double perovskite Sr2HoRuO6, at 600 K / r²SCAN / median phonon MFP for thermal transport: 11 nm / median velocity of the phonons responsible for heat conduction: 2.8 km s⁻¹ / median τ of heat-carrying phonons: 3.7 ps
Sr3P4 (Fdd2), at 300 K / r2SCAN+rVV10 / median phonon MFP for thermal transport: 46 nm / median velocity of the phonons responsible for heat conduction: 2.7 km s⁻¹ / median τ of heat-carrying phonons: 16 ps
ordered W0.25Mo0.75Te0.5Se1.5 (No. 187), at 600 K / r2SCAN+rVV10 / median phonon MFP for thermal transport: 57 nm / median velocity of the phonons responsible for heat conduction: 2.6 km s⁻¹ / median τ of heat-carrying phonons: 19 ps
Al1 Cr1 Ga2 S6 (No. 15), at 300 K / r²SCAN / median phonon MFP for thermal transport: 130 nm / median velocity of the phonons responsible for heat conduction: 3.7 km s⁻¹ / median τ of heat-carrying phonons: 33 ps
Ge3 Mg2 O8 (No. 12), at 600 K / r²SCAN / median phonon MFP for thermal transport: 32 nm / median velocity of the phonons responsible for heat conduction: 4.6 km s⁻¹ / median τ of heat-carrying phonons: 5.9 ps
Co5 O15 Sr6 (No. 5), at 300 K / r2SCAN+U / median phonon MFP for thermal transport: 5.7 nm / median velocity of the phonons responsible for heat conduction: 2.9 km s⁻¹ / median τ of heat-carrying phonons: 2.9 ps
minrecordite CaZn(CO3)2, at 600 K / r²SCAN / median phonon MFP for thermal transport: 6.4 nm / median velocity of the phonons responsible for heat conduction: 3.4 km s⁻¹ / median τ of heat-carrying phonons: 1.6 ps
Al1 Cu1 Se1 Te1 (No. 24), at 300 K / r²SCAN / median phonon MFP for thermal transport: 120 nm / median velocity of the phonons responsible for heat conduction: 2.2 km s⁻¹ / median τ of heat-carrying phonons: 47 ps